DFT results

1. FeNi5 (space group P4/mmm, No. 123): hybrid DFT (HSE06) DOS near E_F (about ±0.2 eV) 0.428 states/eV per atom, degree of spin polarisation around E_F -53.10 %, highest spin magnetic moment among all atomic sites 3.214 Bohr magnetons
2. Fe2Ga3(0001) (space group P-3m1, No. 164), 14.6 Å thin film: DFT (r2SCAN) DOS near E_F (about ±0.2 eV) 0.396 states/eV per atom, degree of spin polarisation around E_F -4.76 %, highest spin magnetic moment among all atomic sites 2.727 Bohr magnetons
3. AuSn2Sb (space group R3m, No. 160): HSEsol DOS near E_F (about ±0.2 eV) 0.437 states/eV per atom, avg. Fermi velocity v_F 9.774 10⁵ m/s
4. VAl12 (space group Im-3), (001) surface, 11.3 Å film: DFT (r2SCAN) (remark: doubtful: the cells may be in different spin or electronic states, so their differences needn't come from the stated change) DOS near E_F (about ±0.2 eV) 0.450 states/eV per atom
5. ReGa3(100) (space group P42/mnm, No. 136), 12.9 Å thin film: BEEF-vdW DOS near E_F (about ±0.2 eV) 0.513 states/eV per atom
6. Zr2Ta2MoC5 (space group Imm2, No. 44): DFT (PBEsol) DOS near E_F (about ±0.2 eV) 0.328 states/eV per atom, VRH shear modulus G 201.5 GPa, Hill Young's modulus E_H 494.1 GPa, ν (Hill average) 0.226, aggregate compressional wave velocity V_P 7.466 km s⁻¹, speed of sound (shear waves, polycrystal) 4.443 km s⁻¹
7. Cu5Ge(100) (space group C2/m, No. 12), 3.8 Å thin film: DFT (LDA) DOS near E_F (about ±0.2 eV) 0.362 states/eV per atom
8. Sc4HfAl2 (space group R-3m, No. 166): SOGGA DOS near E_F (about ±0.2 eV) 1.140 states/eV per atom
9. FeRhPdZn (space group F-43m, No. 216): HISS DOS near E_F (about ±0.2 eV) 0.374 states/eV per atom, degree of spin polarisation around E_F -26.16 %, highest spin magnetic moment among all atomic sites 3.785 Bohr magnetons
10. BaIr (space group P63/mmc): hybrid DFT (HSE06) DOS near E_F (about ±0.2 eV) 0.364 states/eV per atom, avg. Fermi velocity v_F 7.783 10⁵ m/s
11. SrAu4ZnIn (space group I-4m2), (100) surface, 10.6 Å film: DFT (LDA) (remark: doubtful) DOS near E_F (about ±0.2 eV) 0.281 states/eV per atom
12. TaSnS4 (space group C2/m, No. 12), two-dimensional (2D) nanosheet, 2L: DFT (LDA) DOS near E_F (about ±0.2 eV) 0.415 states/eV per atom
13. Mn6CN2 (space group P-31m), (11-20) surface, 7.1 Å film: hybrid DFT (HSE06) DOS near E_F (about ±0.2 eV) 0.196 states/eV per atom, degree of spin polarisation around E_F 28.99 %, highest spin magnetic moment among all atomic sites 3.464 Bohr magnetons
14. Si3C(001) (space group Cmcm, No. 63), 5.0 Å thin film: DFT (r2SCAN) DOS near E_F (about ±0.2 eV) 0.335 states/eV per atom
15. KAg2(10-10) (space group P63/mmc, No. 194), 14.9 Å thin film: DFT (LDA) DOS near E_F (about ±0.2 eV) 0.294 states/eV per atom
16. LaRhGa(100) (space group P4/nmm, No. 129), 6.4 Å thin film: HSE12s DOS near E_F (about ±0.2 eV) 0.576 states/eV per atom